We ran harmonic transition-state theory on r2SCAN+rVV10//rev-vdW-DF2 on the dissociation of adsorbed Ni(CH$_2$CHCH$_2$)$_2$ into adsorbed Ni(CH$_2$CHCH$_2$) and CH$_2$CHCH$_2$ on Si-terminated NiSi$_2$(111) with 7.8 preadsorbed H atoms per nm² (1.15 nm² cell) (remark: the same calculation in rev-vdW-DF2 missed its lab check on clean surfaces' barriers; the layer rearranges into a higher form than its reference, and a lower one may exist; may be too fast, as any rise to the separated fragments isn't counted) and found that its log10(k$_1$/s⁻¹), forward step, T = 200 °C is 10.1, its log10(k$_1$/s⁻¹), forward step, T = 300 °C is 10.8 and its log10(k$_1$/s⁻¹), forward step, T = 400 °C is 11.2. We ran HSE06-D3(BJ)//r2SCAN+rVV10 with a ωB97M-V cluster correction on the reaction Si-O-H* + SiH3(NiPr2) → Si-O-SiH3* + HNiPr2 (next cycle's ligand exchange; following O-H* + SiCl4 → O-SiCl3* + HCl and then O-SiCl3* + H2O → O-SiCl2(OH)* + HCl and then O-SiCl2(OH)* + H2O → O-SiCl(OH)2* + HCl and then O-SiCl(OH)2* + H2O → O-Si(OH)3* + HCl; the grafted Si is bonded to one O of the surface) on low-cristobalite SiO$_2$(101) carrying 4.9 single (Q³) SiOH groups per 100 Å² (1.63 nm² cell) (remark: not checked against measurements) and found that its adsorption energy E$_{ads}$ of the reactant (negative = exothermic) is -0.90 eV and its energy of the separated products relative to the separated reactants is -0.65 eV. We ran RPBE//rev-vdW-DF2 on adsorbed F on F-precovered (5.1 nm⁻²) Si-terminated PtSi(011) (cell axes ordered b < a < c) (1.58 nm² cell) (remark: the same calculation in rev-vdW-DF2 missed its lab check on clean surfaces; the surface itself rearranges) and found that its adsorption energy (negative values indicate binding) is -4.20 eV and its adsorption energy relative to that on the clean surface (positive = destabilized) is 1.10 eV. When H diffusion in bulk bcc Nb is calculated with DFT-PBEsol (remark: the same calculation in r2SCAN missed its lab check), the energy of substitutional H relative to the lowest-energy H configuration there is 2.51 eV and the energy of H in the interstitial position above its ground-state configuration there is 0.00 eV. When a surface Co atom (bonded to 9 Co, and to C of the adsorbate; 0.1 Å above the adsorbate-free surface's top heavy atom; one of 3 alike) beside the adsorbed product of the step GaMe3 → GaMe2* + Me* on bare Co(0001) (coverage 1.19 per nm²) is calculated with PBEsol ΔSCF on r2SCAN+rVV10 geometries (remark: its lab check passed, but had no case like this; the product may have lower forms; about the mean of a spin-split line), the Co 2p3/2 binding energy shift relative to the substrate peak is -0.15 eV. We ran r2SCAN ΔSCF on r2SCAN+rVV10 geometries on a surface Zn atom (bonded to 3 O, and to C of the adsorbate; level with the adsorbate-free surface's top heavy atom) beside the adsorbed product of the step AlMe3 → AlMe2* + Me* on wurtzite (B4) ZnO with a bare (10-10) surface (coverage 0.75 per nm²) (remark: its lab check passed, but had no case like this; the product may have lower forms) and found that its Zn 2p3/2 binding energy shift relative to the substrate peak is 0.85 eV, its Zn 2p3/2 XPS shift due to initial-state effects, measured from the substrate's own peak is 0.80 eV and its Zn 2p3/2 XPS shift due to final-state effects, measured from the substrate's own peak is 0.05 eV. We ran rev-vdW-DF2 on r2SCAN+rVV10 geometries on one Si atom on suspended graphene containing a double vacancy with its 4 rim C atoms replaced by N (remark: barely checked against measurements) and found that its E(host) + E(free atom) − E(host + atom) at the lowest-energy site is 6.69 eV and its energy of the deepest site relative to adsorption on the pristine sheet is -6.00 eV. When Mo((CH3)3CN)2(N(CH3)2)2 adsorbed on Mo(321) precovered with 5.4 Si per nm² (1.67 nm² cell) is calculated with rev-vdW-DF2, the length of the longest C-N bond within the adsorbed species is 1.51 Å. When a near-interface V_Al in a pseudomorphic Al$_{0.25}$Ga$_{0.75}$N/GaN(0001) heterostructure (4.2 Å into the Al0.25Ga0.75N from interface 1, the Ga face, (0001), of GaN against Al0.25Ga0.75N, at a site bonded to 4 N, Fermi level at the VBM of GaN, against fcc Al) is calculated with DFT-r2SCAN (remark: one site in one model; the defect moves or rebonds away from this site; not checked against measurements), the formation energy for a defect charge of +4 is 9.30 eV, the formation energy for a defect charge of +3 is 8.88 eV and the formation energy for a defect charge of +2 is 9.23 eV. When an O vacancy near the interface of Hf0.5Zr0.5O2/SiO2 on Si(001) (1.3 Å into the amorphous SiO2 from interface 4, the lower (001) face of Si against SiO2, at a site bonded to 2 Si) is calculated with DFT-HSE06 (remark: one site in one model; one charge is only metastable; this method missed its lab check), the Fermi energy relative to the Si VBM at which charge states +1 and 0 are equally stable is -0.94 eV, the (+1/0) charge transition level below the CBM of Si is 2.07 eV, the (+1/0) charge transition level above the VBM of amorphous Hf$_{0.5}$Zr$_{0.5}$O$_2$ is 2.35 eV, the E$_C$ − E$_t$ (+1/0, a-Hf$_{0.5}$Zr$_{0.5}$O$_2$) is 2.96 eV, the (+1/0) charge transition level above the VBM of amorphous SiO$_2$ is 2.85 eV and the E$_C$ − E$_t$ (+1/0, a-SiO$_2$) is 4.62 eV. When a Fe$_{Hf}$ center in zircon-type hafnium silicate (charge +1, spin 7/2, about C1 symmetry, nucleus: Fe with 6 O at 1.98 to 2.18 Å, part of the defect and with the most spin) is calculated with r2SCAN on HSE06 geometries, the spin density integrated over the atom's Voronoi cell is 4.236 electrons. We ran HSE06-D3(BJ)//r2SCAN+rVV10 on the etch step (*N)SiF3 + HCl(g) + H2O(g) → *NH + H2O(g) + SiClF3(g) (HCl breaking the last Si-N back bond, with H2O as the proton's relay; once the site has reacted with 2 HF; the site also has a dative bond) on β-Si$_3$N$_4$(0001) passivated by 6.0 NH$_2$ and 6.0 NH per nm² (1.50 nm² cell) (remark: not checked against measurements; a proton is already shared or passed in the adsorbed state; the reference surface relaxed to a lower form) and found that its initial-state coadsorption energy E$_{coads}$ for both molecules (negative values indicate binding) is -1.72 eV.